- InSnSe3 [P-31m], (0001) facet: r2SCAN+rVV10 surface energy per unit area 0.1 J/m²
- Fe3Ni2N [P4_132]: r2SCAN+rVV10 magnetic moment per atom 1.6 μB/atom
- Sc2Mg3Tl3 [P4/mmm]: r2SCAN (remark: the magnetic order is undecided) largest site-resolved magnetic moment 0.36 Bohr magnetons, magnetization 0.07 T, modulus of the electron spin polarization P(EF) 28 %, FM stabilisation energy against the most favourable competing order 3 meV per magnetic atom
- LaNi2AsN [Cmcm], (112) surface, no spin: r2SCAN workfunction 3.5 eV